With DFT-LDA, we obtain for the MnAg₃S₄(100) surface (I4̄2m) (slab thickness = 14.0 Å) (remark: doubtful: it includes the strain energy of another functional's geometry) a surface energy of 0.6 J/m².
With DFT (r2SCAN), we obtain for the ZrPd₃(100) surface (I4/mmm) (slab thickness = 7.9 Å) a surface energy of 2.0 J/m².
Calculations on the tantalum arsenide(101̄0) surface (P6₃/mmc) (slab thickness = 17.3 Å) with PET-OMat-S (machine-learned potential) yield a surface energy of 1.3 J/m².
With r2SCAN+SOC, we obtain for the NbRh₂Al₃(110) surface (P4/mmm) (slab thickness = 6.2 Å) a surface energy of 2.1 J/m².
With MACE-MPA-0 (machine-learned potential), we obtain for the (11-20) surface of AuInBi (P3m1) (7.0 Å film) a surface energy of 0.4 J/m².
Calculations on the HfRuPtSi₂(100) surface (I4̄m2) (slab thickness = 7.9 Å) with r2SCAN+rVV10+SOC (remark: doubtful: it includes the strain energy of another functional's geometry) yield a surface energy of 2.5 J/m².
Calculations on the (111) surface of V (Fd-3m) (9.9 Å film) with PET-MAD-S 1.6 (machine-learned potential) yield a surface energy of 3.2 J/m². Experimentally, V (bcc, Im-3m) has a mean surface energy of 2.5 J/m².
With r2SCAN+SOC, we obtain for the (001) surface of BaHfSe3 (Cmcm) (13.0 Å film) (remark: doubtful: it includes the strain energy of another functional's geometry) a surface energy of 0.4 J/m².
Calculations on the ScAg₂InO₄(112̄0) surface (P3̄m1) (slab thickness = 8.1 Å) with TM (remark: doubtful: it includes the strain energy of another functional's geometry) yield a surface energy of 1.2 J/m².
Calculations on the Hf₂NiGeSi(010) surface (C2/m) (slab thickness = 7.7 Å) with PET-OMat-S (machine-learned potential) yield a surface energy of 2.1 J/m².
Calculations on the (0001) surface of Nb3W (R-3m) (3.7 Å film) with DFT (r2SCAN) yield a surface energy of 2.8 J/m².
With DFT (PBEsol), we obtain for the MgAg₂SiS₄(100) surface (I4̄2m) (slab thickness = 5.5 Å) a surface energy of 0.4 J/m².
Calculations on the Fe₂Al(110) surface (I4₁/amd) (slab thickness = 5.0 Å) with MACE-MPA-0 (machine-learned potential) yield a surface energy of 2.1 J/m².
Calculations on the (100) surface of Au4Ag5In (C2/m) (7.2 Å film) with SevenNet-l3i5 (machine-learned potential) yield a surface energy of 0.9 J/m².
With WC, we obtain for the (11-20) surface of Ba2PdGe (R3m) (4.5 Å film) (remark: doubtful: it includes the strain energy of another functional's geometry) a surface energy of 0.7 J/m².
Calculations on the InGaTe(112̄0) surface (P3m1) (slab thickness = 4.2 Å) with DFT-LDA (remark: doubtful: it includes the strain energy of another functional's geometry) yield a surface energy of 0.5 J/m².
Calculations on the (10-10) surface of Mg4NiAu2 (R-3m) (3.9 Å film) with vdW-DF-cx (remark: doubtful: it includes the strain energy of another functional's geometry) yield a surface energy of 1.4 J/m².
Calculations on the CaZrNi₂Sb₂(112̄0) surface (R3m) (slab thickness = 8.7 Å) with r2SCAN+rVV10 (remark: doubtful: it includes the strain energy of another functional's geometry) yield a surface energy of 1.5 J/m².
With PET-OMat-S (machine-learned potential), we obtain for the (10-10) surface of TiNi2Si6 (P-3m1) (6.4 Å film) a surface energy of 1.4 J/m².
With DFT (r2SCAN), we obtain for the (101) surface of Ca4AlSn3 (I4/mcm) (8.0 Å film) a surface energy of 0.8 J/m².
Calculations on the (11-20) surface of CsYbS2 (R-3m) (4.0 Å film) with MS2 (remark: doubtful: it includes the strain energy of another functional's geometry) yield a surface energy of 0.3 J/m².
With DFT (r2SCAN), we obtain for the ScNi(110) surface (Pm3̄m) (slab thickness = 8.8 Å) a surface energy of 1.4 J/m².
With DFT (r2SCAN), we obtain for the KAgInCl₆(100) surface (C2) (slab thickness = 6.9 Å) a surface energy of 0.2 J/m².
With DFT (PBEsol), we obtain for the PtIn₅(100) surface (P2₁/m) (slab thickness = 4.2 Å) a surface energy of 0.7 J/m².